{"formula": "KNa2POS3", "sg": "Cm", "case": "at 1 GPa", "xc": "PBEsol", "lowest zone-center optical phonon frequency (negative if imaginary) [cm^-1]": 73.96, "direction-averaged optical dielectric constant": 3.579, "n∞ (orientational average)": 1.892}
{"formula": "Rb2K2BeP2", "sg": "R3m", "xc": "LDA", "electron effective mass m* [m_0]": 0.29}
{"formula": "Ti2Os3P2", "sg": "R3m", "xc": "PBEsol", "heat of formation [eV per atom]": -0.45}
{"formula": "Cs5CuO2Te", "sg": "P4/mmm", "case": "at 1 GPa", "xc": "r2SCAN+D3(BJ)-ATM", "remark": "without LO-TO splitting", "highest Γ-point phonon frequency [cm^-1]": 632}
{"formula": "Ga3AlN3Sb", "sg": "Cm", "case": "-1.2% biaxial strain in the (001) plane", "xc": "r2SCAN", "density of states within about 0.2 eV of the Fermi energy [states/eV per atom]": 0.036, "E(ε) − E(0) [meV/atom]": 2.371, "average in-plane normal stress (+ tensile, − compressive) [GPa]": -2.202}
{"formula": "Y3Co2Ga", "sg": "P4/mmm", "xc": "PBEsol+DMFT", "max. long-lived d moment (PM state) [μB]": 0.612, "max. instantaneous d moment [μB]": 1.544, "quasiparticle mass enhancement": 2.221}
{"formula": "PtAlSn", "sg": "F-43m", "xc": "HSE06", "compression modulus [GPa]": 132}
{"formula": "Ga2AlB3N2As4", "sg": "Cm", "xc": "HSE06", "heat of formation [eV per atom]": -0.16}
{"formula": "CaMgAu2", "sg": "C2/m", "xc": "r2SCAN", "calculated VBM–CBM gap [eV]": 0.00}
{"formula": "Nb", "sg": "Im-3m", "case": "-2% biaxial strain in the (001) plane", "xc": "EAM (force field)", "E(ε) − E(0) [meV/atom]": 11.31, "average in-plane normal stress (+ tensile, − compressive) [GPa]": -5.217}
{"formula": "CdB2O4", "sg": "Cccm", "case": "+1.6% uniaxial strain along [100]", "xc": "PBEsol0+SOC", "calculated lowest direct band-gap energy E_dir [eV]": 5.588}
{"formula": "LaCr2Si2C", "sg": "P4/mmm", "xc": "rMS-RPBEl", "density of states within about 0.2 eV of the Fermi energy [states/eV per atom]": 0.552}